At the HSE06 hybrid DFT level, phosphorus incorporated on the silicon sublattice in beta-trisilicon tetranitride [P6₃/m] (charge +1) shows a minimum principal value of the onsite force-constant tensor Φii of the phosphorus atom of 43.3 eV/Å², an on-site force constant of P along the intermediate principal axis of 47.1 eV/Å² and an on-site spring constant k_max of phosphorus in the direction of greatest stiffness of 48.7 eV/Å².
According to r2SCAN+rVV10, Al-doped wurtzite Zn₀.₆₇Mg₀.₃₃O with Al on 12.5% of cation sites and charge-compensating vacancies on 6.25% of cation sites (stress-free, one quasi-random Zn23Mg16Al6O48 cell) has a V/N_cation of 22.86 Å3, a c/a ratio of 1.577 and an average internal structural parameter u of 0.3899.
According to RPBE at r2SCAN's lattice, the complex formed by iron at an interstitial site and substitutional boron in elemental silicon-I (charge 0, C3v symmetry, local vibrational mode: the 2nd highest of 2 found about its light atoms, 2-fold degenerate) (remark: further local modes may be missing) has a harmonic mode frequency ω (64-site supercell, Brillouin zone sampled at one point) of 551 1/cm.
According to HSE06-D3(BJ)//r2SCAN+rVV10 with a ωB97M-V cluster correction, the reaction GeH4(g) → GeH3* + H* (dissociative adsorption) at the two atoms of one dimer (bare Ge and bare Ge) on Cl/Ge(001)-(2×1), Cl-covered everywhere but the reaction site (2.56 nm² cell) (remark: r2SCAN+rVV10 missed its lab check on barriers) has an activation energy with respect to the adsorbed reactant of 1.17 eV and an apparent barrier referenced to separated reactants of 0.51 eV.
At the LAK on r2SCAN geometries level, an O atom (bonded to 4 Zn at 1.99 to 2.12 Å) in non-crystalline In-Zn oxide of metal composition In:Zn = 1:5 (defect-free, quenched sample 1) (remark: such values missed their lab check; a learned potential made the glass) shows a NQCC C_Q for ¹⁷O of -2.20 MHz.
At the scalar-relativistic r2SCAN level, an isolated Ag⁰–Pt⁰ atom pair (lowest electronic state found) shows an energy of the second-lowest electron configuration found relative to the lowest at r = 1.8 Å of 0.37 eV, an energy of the second-lowest electron configuration found relative to the lowest at r = 2 Å of 0.21 eV, an energy of the second-lowest electron configuration found relative to the lowest at r = 2.2 Å of 0.06 eV and an energy of the second-lowest electron configuration found relative to the lowest at r = 2.4 Å of 0.09 eV.
At the r2SCAN ΔSCF level, Zr on Si's site in 4H-SiC [P63mc] (4H polytype, charge 0, on the Si site with 4 C at 1.88 to 1.89 Å, atom: Si with 4 C at 1.88 to 1.93 Å, 4.9 Å from the defect) (remark: such values missed their lab check; the frozen core may make Si's shifts 10 to 20% too large) shows a Si 2p BE shift referenced to the same crystallographic site in the pristine host of 0.14 eV, a Si 2p core-level binding energy shift relative to the average over Si sites in the perfect crystal of 0.12 eV, an initial-state contribution to the Si 2p core-level shift relative to the same site in the perfect crystal of 0.18 eV and a core-hole screening component of the silicon 2p XPS chemical shift vs. the same crystallographic site in the defect-free crystal of -0.04 eV.
At the scalar-relativistic r2SCAN level, an isolated C⁰–Se⁰ atom pair (lowest electronic state found, head-on collision, by centre-of-mass energy) (remark: not checked against measurements) shows a r_min at 1000 eV of 0.3758 Å and a r_min at 3000 eV of 0.2298 Å.